Computed values

According to r²SCAN with the gap of HSE06, with independent particles, monoclinic Ba11 F1 H24 K1 O3 Ru4 [Pm, #6] has an imaginary part of the film's refractive index at 193 nm of 1.24 and a film n at 193 nm of 2.20.
At the r²SCAN, with independent particles level, cubic Al1 Os2 Ta1 [Fm-3m, #225] shows an imaginary part of the film's refractive index at 193 nm of 2.75, a film n at 193 nm of 1.85 and an absorber thickness for OD = 3 at λ = 193 nm of 38 nm.
At the r²SCAN, with independent particles level, Pd5GaSe [P4/mmm] shows an imaginary part of the film's refractive index at 193 nm of 1.51 and a film n at 193 nm of 1.73.
According to r²SCAN, with independent particles, TaNbN2 [P-6m2] has an imaginary part of the film's refractive index at 193 nm of 1.97, a film n at 193 nm of 2.89 and an absorber thickness for OD = 3 at λ = 193 nm of 51 nm.
According to r²SCAN, with independent particles, hexagonal Al3 Ir1 Ta2 [P63/mmc, #194] has an imaginary part of the film's refractive index at 193 nm of 2.15, a film n at 193 nm of 2.00 and an absorber thickness for OD = 3 at λ = 193 nm of 49 nm.
According to r²SCAN, with independent particles, orthorhombic Hf1 O1 Ti2 [Cmmm, #65] has an imaginary part of the film's refractive index at 193 nm of 2.00, a film n at 193 nm of 1.22 and an absorber thickness for OD = 3 at λ = 193 nm of 55 nm.
At the r²SCAN with the gap of HSE06, with independent particles level, orthorhombic As2 Ge2 S7 [Pna21, #33] shows an imaginary part of the film's refractive index at 193 nm of 1.26 and a film n at 193 nm of 2.36.
According to r²SCAN+rVV10 with the gap of HSE06, with independent particles, triclinic Ge4 I4 O3 Rb8 S13 Sb4 [P1, #1] has an imaginary part of the film's refractive index at 193 nm of 1.19 and a film n at 193 nm of 2.28.
According to r²SCAN+rVV10 with the gap of HSE06, with independent particles, tetragonal Ba2 O1 Te1 [P4/nmm, #129] has an imaginary part of the film's refractive index at 193 nm of 1.51 and a film n at 193 nm of 2.04.
According to r²SCAN with the gap of HSE06, with independent particles, Cu2VTe2 [I-42d] has an imaginary part of the film's refractive index at 193 nm of 2.02 and a film n at 193 nm of 2.39.
According to r²SCAN with the gap of HSE06, with independent particles, LaGd4Y3O8Te2F4 [P4mm] has an imaginary part of the film's refractive index at 193 nm of 1.08 and a film n at 193 nm of 2.20.
At the r²SCAN, with independent particles level, cubic Hf1 Lu3 Pt4 Sn4 [P-43m, #215] shows an imaginary part of the film's refractive index at 193 nm of 2.15, a film n at 193 nm of 1.84 and an absorber thickness for OD = 3 at λ = 193 nm of 50 nm.
At the r²SCAN+rVV10, with independent particles level, Nb5GeSb2 [I4/mcm] shows an imaginary part of the film's refractive index at 193 nm of 2.39, a film n at 193 nm of 2.35 and an absorber thickness for OD = 3 at λ = 193 nm of 43 nm.
At the r²SCAN, with independent particles level, SrThOs4B4 [F222] shows an imaginary part of the film's refractive index at 193 nm of 1.91, a film n at 193 nm of 2.04 and an absorber thickness for OD = 3 at λ = 193 nm of 55 nm.
At the r²SCAN, with independent particles level, orthorhombic N3 Re1 [Pmmn, #59] shows an imaginary part of the film's refractive index at 193 nm of 1.84 and a film n at 193 nm of 2.22.
At the r²SCAN with the gap of HSE06, with independent particles level, monoclinic Ca1 Ge1 N3 Na1 Sr1 [C2/c, #15] shows an imaginary part of the film's refractive index at 193 nm of 1.33 and a film n at 193 nm of 2.38.
According to r²SCAN, with independent particles, rhombohedral Br2 Cu2 Se2 Sn1 [R-3m, #166] has an imaginary part of the film's refractive index at 193 nm of 1.35 and a film n at 193 nm of 2.10.